Calculated properties

Calculations on rhombohedral CuGeSbTe (space group No. 160) (+2.4% shear deformation between [0001] and [11-20]) with DFT-r2SCAN (remark: without LO-TO splitting) yield a highest Γ-point phonon frequency of 237 cm-1.

With DFT-PBEsol, we obtain for tetragonal Cu2MnSiSe4 (space group No. 121) (under biaxial strain of -0.8% in the (001) plane) (remark: without LO-TO splitting) a highest Γ-point phonon frequency of 394 cm-1.

With DFT-PBEsol, we obtain for tetragonal Sr3Sc2O5S (space group No. 123) (under biaxial strain of +2.25% in the (001) plane) (remark: without LO-TO splitting) a highest Γ-point phonon frequency of 736 cm-1.

Calculations on MgCdZn3Se5 (space group Imm2) with MACE-MPA-0 (machine-learned potential) (remark: without LO-TO splitting) yield a highest Γ-point phonon frequency of 306 cm-1.

Calculations on hexagonal RbAlPH (space group No. 186) (under biaxial strain of +3% in the (0001) plane) with DFT-HSE06 (remark: without LO-TO splitting) yield a highest Γ-point phonon frequency of 1699 cm-1.

With DFT-HSE06, we obtain for rhombohedral Ba2MgCu (space group No. 160) (remark: without LO-TO splitting) a highest Γ-point phonon frequency of 204 cm-1.

Calculations on MgPdTe (space group F-43m) with DFT-PBEsol (remark: without LO-TO splitting) yield a highest Γ-point phonon frequency of 204 cm-1.

With DFT-r2SCAN, we obtain for orthorhombic ordered In0.25Ga0.75As (space group No. 25) (remark: without LO-TO splitting) a highest Γ-point phonon frequency of 264 cm-1.

Calculations on orthorhombic CdSiAsP (space group No. 24) (at the lattice parameters of ZnSiAsP) with DFT-r2SCAN (remark: without LO-TO splitting) yield a highest Γ-point phonon frequency of 538 cm-1.

With DFT-r2SCAN, we obtain for tetragonal Sr2OPo (space group No. 129) (+3% shear deformation between [001] and [110]) (remark: without LO-TO splitting) a highest Γ-point phonon frequency of 383 cm-1.

Calculations on Sn2Pt2S7Te (space group Cm) with DFT-HSE06 (remark: without LO-TO splitting) yield a highest Γ-point phonon frequency of 345 cm-1.

Calculations on tetragonal Rb2BaPtO4 (space group No. 119) (at the lattice parameters of K2BaPtO4) with MACE-MPA-0 (machine-learned potential) (remark: without LO-TO splitting) yield a highest Γ-point phonon frequency of 624 cm-1.